Simulation summary

ωB97M-V/SMD//B3LYP-D4 with no outer waters run on [InF2(H2O)4]+ in water, octahedral, S = 0 (remark: a structure keeps a stray imaginary mode) finished: WBI(In–F) = 0.46, In–OH₂ bond order (Wiberg) = 0.28